DFT results

| Crystal | Symmetry | Case | Theory | Energy relative to the unstrained cell [meV/atom] | Uniaxial stress, positive in tension [GPa] |
|---|---|---|---|---|---|
| CsCuK₄O₂Se | No. 123 | +1.5% uniaxial strain along [001], other dimensions held | r2SCAN | 1.199 | 0.852 |
| indium gallium zinc oxide | No. 160 | -4.5% uniaxial strain along [11-20] | r2SCAN | 13.48 | -8.381 |